Computed values

r2SCAN+rVV10 run on O-doped wurtzite AlN with O on 6.25% of anion sites and charge-compensating vacancies on 2.08% of cation sites, Al47N45O3 supercell, +3% biaxial strain in the (0001) film plane finished: effective coordination number of Al = 4.0, average bond length l_av of Al = 1.910 Å, effective coordination number of N = 4.0, average bond length l_av of N = 1.914 Å, effective coordination number of O = 3.0, average bond length l_av of O = 1.836 Å
r2SCAN+rVV10 run on polar orthorhombic (Pca21) HfO2 with Al on 3.12% of the cation sites and Ta on 3.12% of the cation sites, zero stress, one Hf30AlTaO64 special quasirandom structure (SQS) finished: effective coordination number of Al = 5.5, average bond length l_av of Al = 1.968 Å, effective coordination number of Hf = 6.7, average bond length l_av of Hf = 2.128 Å, effective coordination number of Ta = 6.6, average bond length l_av of Ta = 2.043 Å
r2SCAN+rVV10 run on Lu-doped rocksalt Al0.67Sc0.33N with 8.33% of the cation sites substituted, zero stress, one Al28Sc16Lu4N48 special quasirandom structure (SQS) finished: effective coordination number of Al = 5.8, average bond length l_av of Al = 2.087 Å, effective coordination number of Sc = 5.9, average bond length l_av of Sc = 2.178 Å, effective coordination number of Lu = 5.9, average bond length l_av of Lu = 2.226 Å
r2SCAN+rVV10 run on La-doped layered hexagonal Al0.67Sc0.33N (16.7% of cation sites, layers held flat), in-plane lattice fixed to that of wurtzite (0001) at 0% biaxial strain, one Al24Sc16La8N48 special quasirandom structure finished: effective coordination number of Al = 3.5, average bond length l_av of Al = 1.883 Å, effective coordination number of Sc = 4.2, average bond length l_av of Sc = 2.091 Å, effective coordination number of La = 4.1, average bond length l_av of La = 2.339 Å
r2SCAN+rVV10 run on layered hexagonal (held flat) Al0.75Sc0.25N with Mg on 4.17% of the cation sites and O on 4.17% of the anion sites, stress-free, one quasi-random Al34Sc12Mg2N46O2 cell finished: effective coordination number of Al = 4.5, average bond length l_av of Al = 1.965 Å, effective coordination number of Sc = 4.9, average bond length l_av of Sc = 2.101 Å, effective coordination number of Mg = 4.8, average bond length l_av of Mg = 2.071 Å
r2SCAN+rVV10 run on antipolar orthorhombic (Pbca) Hf0.5Zr0.5O2 with La on 6.25% of the cation sites, Al on 6.25% of the cation sites and compensating vacancies on 3.12% of the O sites, stress-free, one quasi-random Hf14Zr14La2Al2O62 cell finished: effective coordination number of Al = 5.3, average bond length l_av of Al = 1.933 Å, effective coordination number of O = 3.3, average bond length l_av of O = 2.123 Å
r2SCAN+rVV10 run on aluminum and niobium co-doped ZrO2, monoclinic P21/c polymorph, 12.5% and 12.5% of cation sites respectively, zero stress, one Zr24Al4Nb4O64 special quasirandom structure (SQS) finished: effective coordination number of Al = 5.2, average bond length l_av of Al = 1.921 Å, effective coordination number of Zr = 6.5, average bond length l_av of Zr = 2.127 Å, effective coordination number of Nb = 6.1, average bond length l_av of Nb = 2.021 Å
r2SCAN+rVV10 run on monoclinic (P21/c) HfO2 with Al on 6.25% of the cation sites, Si on 3.12% of the cation sites and compensating vacancies on 1.56% of the O sites, stress-free, one quasi-random Hf29Al2SiO63 cell finished: effective coordination number of Al = 5.3, average bond length l_av of Al = 1.930 Å, effective coordination number of Hf = 6.4, average bond length l_av of Hf = 2.111 Å, effective coordination number of Si = 4.0, average bond length l_av of Si = 1.674 Å
r2SCAN+rVV10 run on In-doped layered hexagonal AlN (33.3% of cation sites, layers held flat), in-plane lattice fixed to that of wurtzite (0001) at -2% biaxial strain, one Al32In16N48 special quasirandom structure finished: effective coordination number of Al = 3.4, average bond length l_av of Al = 1.806 Å, effective coordination number of In = 3.3, average bond length l_av of In = 2.032 Å, effective coordination number of N = 3.0, average bond length l_av of N = 1.847 Å
r2SCAN+rVV10 run on wurtzite AlN with B on 4.17% of the cation sites, (0001) film at 0% biaxial strain, one quasi-random Al46B2N48 cell finished: effective coordination number of Al = 4.0, average bond length l_av of Al = 1.886 Å, effective coordination number of B = 4.0, average bond length l_av of B = 1.666 Å, effective coordination number of N = 3.9, average bond length l_av of N = 1.870 Å
r2SCAN+rVV10 run on Zn-Hf co-doped wurtzite AlN with 16.7% Zn and 16.7% Hf on the cation sites, (0001) growth plane, +3% biaxial strain, disorder represented by a single quasi-random Al32Zn8Hf8N48 supercell finished: effective coordination number of Al = 3.9, average bond length l_av of Al = 1.921 Å, effective coordination number of Zn = 3.9, average bond length l_av of Zn = 2.064 Å, effective coordination number of Hf = 4.1, average bond length l_av of Hf = 2.071 Å
r2SCAN+rVV10 run on layered hexagonal AlN, held flat, in-plane lattice fixed to that of wurtzite (0001) at +3% biaxial strain finished: effective coordination number of Al = 4.2, average bond length l_av of Al = 1.895 Å, effective coordination number of N = 4.2, average bond length l_av of N = 1.895 Å
r2SCAN+rVV10 run on Al–Ga co-doped polar o-phase ZrO2 (Pca2_1) with Al on 3.12% and Ga on 3.12% of cation sites, compensated by vacancies on 1.56% of O sites, zero stress, one Zr30AlGaO63 special quasirandom structure (SQS) finished: effective coordination number of Al = 4.1, average bond length l_av of Al = 1.846 Å, effective coordination number of Zr = 6.5, average bond length l_av of Zr = 2.138 Å, effective coordination number of Ga = 5.6, average bond length l_av of Ga = 1.999 Å
r2SCAN+rVV10 run on rutile-structured TiO2 with 2 aluminum substituted for titanium and 2 interstitially incorporated hydrogen per 8 formula units, most stable arrangement identified, P1 cell fully relaxed at 0 GPa (remark: not checked against measurements) finished: effective coordination number of Al = 6, greatest distance of any Al atom from its ideal site = 0.04 Å, greatest distance of any O atom from its ideal site = 0.24 Å, mean distance between hydrogen and its coordinating neighbours = 0.983 Å, minimum H bond distance d_min = 0.981 Å, effective coordination number of H = 1
r2SCAN+rVV10 run on wurtzite AlN with Zn on 16.7% of the cation sites and Si on 16.7% of the cation sites, (0001) film at -1% biaxial strain, one quasi-random Al32Zn8Si8N48 cell finished: effective coordination number of Al = 3.9, average bond length l_av of Al = 1.872 Å, effective coordination number of Zn = 3.9, average bond length l_av of Zn = 1.996 Å, effective coordination number of Si = 3.9, average bond length l_av of Si = 1.761 Å
r2SCAN+rVV10 run on wurtzite AlN with B on 8.33% of the cation sites, (0001) film at -1% biaxial strain, one quasi-random Al44B4N48 cell finished: effective coordination number of Al = 4.0, average bond length l_av of Al = 1.873 Å, effective coordination number of B = 4.0, average bond length l_av of B = 1.651 Å, effective coordination number of N = 3.8, average bond length l_av of N = 1.841 Å